Relaxed structures from a DFT study of the recoil ejection of F from the surface of initially bare Ru(0001), then modified (added F: 4.0 per nm²)

They can include metastable forms, forms that only their symmetry keeps from distorting, and reference structures, such as a clean host or a free molecule. Many lattices were held, and may come from another functional. Learned potentials proposed many of the starting structures, and made any amorphous part.

A slab (3 F and 60 Ru atoms), relaxed in r2SCAN with the first 24 atoms held:
63
Lattice="9.3427 0 0 -4.6713 8.091 0 0 0 24.1" pbc="T T F"
Ru 3.114 0 2
Ru 7.786 0 2
Ru 0.779 1.349 2
Ru 5.45 1.349 2
Ru -1.557 2.697 2
Ru 3.114 2.697 2
Ru 0.779 4.045 2
Ru 5.45 4.045 2
Ru -1.557 5.394 2
Ru 3.114 5.394 2
Ru -3.893 6.742 2
Ru 0.779 6.742 2
Ru 1.557 0 4.126
Ru 6.229 0 4.126
Ru -0.779 1.349 4.126
Ru 3.893 1.349 4.126
Ru 1.557 2.697 4.126
Ru 6.229 2.697 4.126
Ru -0.779 4.045 4.126
Ru 3.893 4.045 4.126
Ru -3.114 5.394 4.126
Ru 1.557 5.394 4.126
Ru -0.779 6.742 4.126
Ru 3.893 6.742 4.126
Ru 0.776 1.345 6.254
Ru 5.446 1.35 6.26
Ru 3.115 2.693 6.261
Ru 7.785 2.693 6.256
Ru 0.775 4.045 6.261
Ru 5.447 4.041 6.261
Ru -1.554 5.391 6.26
Ru 3.114 5.393 6.255
Ru 0.776 6.737 6.261
Ru 5.447 6.74 6.255
Ru -1.56 8.088 6.256
Ru 3.114 8.087 6.255
Ru 1.554 0.002 8.432
Ru 6.234 0.002 8.41
Ru -0.775 1.347 8.432
Ru 3.887 1.352 8.422
Ru 1.552 2.689 8.402
Ru 6.226 2.69 8.422
Ru -0.774 4.042 8.422
Ru 3.899 4.052 8.422
Ru -3.116 5.4 8.41
Ru 1.559 5.402 8.422
Ru -0.784 6.737 8.422
Ru 3.894 6.744 8.43
Ru 0.767 1.327 10.464
Ru 5.444 1.313 10.46
Ru 3.082 2.708 10.46
Ru 7.788 2.691 10.472
Ru 0.804 4.023 10.46
Ru 5.476 4.067 10.465
Ru -1.584 5.371 10.46
Ru 3.118 5.4 10.471
Ru 0.785 6.776 10.465
Ru 5.43 6.758 10.47
Ru -1.564 8.09 10.472
Ru 3.138 8.082 10.47
F 2.32 4.019 12.118
F 6.988 4.063 12.124
F 0.024 8.083 12.124
